formula & space group & system & theory & result \\
\hline
TaMoS3Te & P2/m & W substituting for Mo, 1 in 4 & r2SCAN+D3(BJ) & lattice constant a 5.791 Å; lattice constant b 3.216 Å; lattice constant c 13.07 Å; mean distance from the doped site to its 6 nearest neighbours 2.478 Å; change in volume per atom -0.048 % \\
Al$_2$Cu$_4$Ti$_3$ & P$\bar{3}$m1 & - & r2SCAN & lattice constant a 4.262 Å; lattice constant c 7.958 Å \\
O$_7$Sn$_2$Sr$_3$ & Cmcm & silicon substitutional on tin, with 25% silicon & HSE06 & lattice constant a 20.29 Å; lattice constant b 5.635 Å; lattice constant c 5.597 Å; mean distance from the doped site to its 6 nearest neighbours 1.845 Å; change in volume per atom -5.656 % \\
Ba2CaAu & P4/mmm & - & r2SCAN & lattice constant a 4.048 Å; lattice constant c 10.42 Å \\
Cd$_4$Hg$_3$S$_6$Se & P1 & phosphorus substitutional on sulfur (site 6 of 6), 1 out of 12 & r2SCAN & lattice constant a 4.164 Å; lattice constant b 9.475 Å; lattice constant c 10.29 Å; mean distance from the doped site to its 4 nearest neighbours 2.481 Å; change in volume per atom -0.202 % \\
AgAuIn$_3$PdY$_3$ & P3 & - & r2SCAN & lattice constant a 7.852 Å; lattice constant c 3.785 Å \\
Sb$_3$SnTe$_6$ & - & nanosheet & r2SCAN & lattice constant a 4.258 Å; lattice constant b 7.443 Å; height between the outermost atoms 7.395 Å \\
AsCNbTi & P$\bar{3}$m1 & boron substitutional on carbon (next to 6 Nb), 1 out of 8 & r2SCAN & lattice constant a 3.288 Å; lattice constant c 11.87 Å; mean distance from the doped site to its 6 nearest neighbours 2.250 Å; change in volume per atom 0.473 % \\
Sr4PbS5 & I4/mmm & - & r2SCAN & lattice constant a 4.262 Å; lattice constant c 30.17 Å \\
Ru$_5$Sn$_7$ & I4mm & - & r2SCAN & lattice constant a 8.601 Å; lattice constant c 6.348 Å \\
F$_5$OSn$_2$ & C2/m & selenium substitutional on oxygen, 1 out of 4 & r2SCAN & lattice constant a 9.378 Å; lattice constant b 6.949 Å; lattice constant c 8.474 Å; mean distance from the doped site to its 3 nearest neighbours 2.532 Å; change in volume per atom 6.393 % \\
In3Ga3P2As4 & P1 & S substituting for As (site 3 of 4), 1 in 8 & r2SCAN & lattice constant a 4.129 Å; lattice constant b 7.156 Å; lattice constant c 10.88 Å; mean distance from the doped site to its 4 nearest neighbours 2.608 Å; change in volume per atom 0.587 % \\